DFT (r2SCAN) gives thorium nickel silicide (ThNi$_9$Si$_4$) (space group I4/mcm) a magnetic moment of 0.0 μB/atom.
r2SCAN+U predicts that thallium iron molybdenum oxide (Tl$_3$Fe$_2$Mo$_2$O$_{13}$) (space group Cm) has a magnetic moment of 0.0 μB/atom.
r2SCAN+rVV10 predicts that Pb3Nb4O13 (space group R3m) has a magnetic moment of 0.0 μB/atom.
r2SCAN+rVV10 gives cesium strontium scandium bromide (CsSrScBr$_6$) (space group I$\bar{4}$) a magnetic moment of 0.0 μB/atom.